compound, symmetry, case, method, remark, result
trigonal Ca3NaO9Ta2, "P-3m1, trigonal", -, r2SCAN meta-GGA, -, formation energy -2.81 eV per atom
tetragonal Ge4Ir5RuTa2, "I4/mmm, tetragonal", -, HISS, -, calculated band gap 0.00 eV
Mg2Pb2S3Se, Cmm2, -, DFT-LDA, -, electron effective mass 0.44 electron masses
Ti2MoPd, P4/mmm, -, optB88-vdW, without LO-TO splitting, highest zone-center phonon 290 cm⁻¹
rhombohedral Ge2H2S3, "R-3, rhombohedral", +1.5% biaxial strain in the (0001) plane, HSE06+D3, -, "calculated smallest direct gap 3.849 eV; energy relative to the unstrained cell 0.277 meV/atom; mean in-plane stress, positive in tension 0.164 GPa"
CoNi2Ga, P4/mmm, -2% biaxial strain in the (001) plane, r2SCAN meta-GGA, without LO-TO splitting, highest zone-center phonon 294 cm⁻¹
monoclinic Ge2H4O2SSe, "Pc, monoclinic", -, r2SCAN+D3(BJ), -, calculated smallest direct gap 2.965 eV
hexagonal AuCaSb, "P6_3mc, hexagonal", -, r2SCAN-L, -, calculated band gap 0.00 eV
orthorhombic IrNiZr2, "Amm2, orthorhombic", -, RPA@r2SCAN, -, formation energy -0.67 eV per atom
LuAu2O4, I41/a, -, DFT (PBEsol), -, volume 12.3 Å³ per atom
orthorhombic C4H6O2, "Fdd2, orthorhombic", at 2 GPa, optPBE-vdW, doubtful, hole mass (harmonic mean over directions) 4.044 m_e
monoclinic ordered Cu3VS2Te0.5Se1.5, "Cm, monoclinic", +1% biaxial strain in the (001) plane, DFT (PBEsol), doubtful, electron effective mass 1.44 electron masses